optB88-vdW predicts that a Pb dopant on an Al site (Pb<sub>Al</sub>) in A15 triniobium aluminide (Pm-3n) (1 in 8) has a density of states within about 0.4 eV of the Fermi level of 1.238 states/eV per atom.